Na₂GeMoN₄ [I4̄], +0.8% uniaxial deformation along [001]
functional: BLYP
calculated direct band gap: 1.967 eV

Sc₂InGaO₆ [P3̄m1], -3% uniaxial deformation along [0001]
functional: SG4
ΔE vs. the undeformed cell: 8.218 meV per atom
applied uniaxial stress (σ > 0 for tension): -6.886 GPa

VPtGe [P2₁/m]
functional: DFT-PBEsol
unit-cell edge length a: 4.007 Å
b-axis length: 3.374 Å
lattice parameter c: 6.425 Å
mass per unit volume: 12.39 g/cc
mean NN distance: 2.544 Å
β angle of the conventional unit cell: 100.4 deg

CaPdGa₂Sn [I4mm]
functional: DFT (r2SCAN)
min. optical phonon freq. at Γ (imag. as negative): 72.38 1/cm

Pb₃SnO₆ [R3̄]
functional: r2SCAN+rVV10
harmonic average of the effective mass of holes over crystal directions: 1.327 m₀

Al₄SeS₃Cl₄ [P1]
functional: rVV10
harmonic average of the effective mass of holes over crystal directions: 1.357 m₀
G_VRH: 10.68 GPa
Young's modulus (Voigt–Reuss–Hill average): 27.08 GPa
highest phonon frequency at q = 0 for the cell used in the calculation: 542.6 1/cm
alloy formation enthalpy from the C2/m parent compounds AlSCl and AlSeCl: 2.264 meV per atom
VRH Poisson's ratio: 0.268

theta-Al₂Cu
functional: AM05
formation energy per atom: -0.16 eV atom⁻¹
lab value: formation enthalpy = -40.2 kJ/mol, or -0.139 eV/atom (θ)

MnMo₂Al₃ [Cmmm]
functional: hybrid DFT (HSE06)
remark: not the ground state
formation energy per atom: -0.06 eV atom⁻¹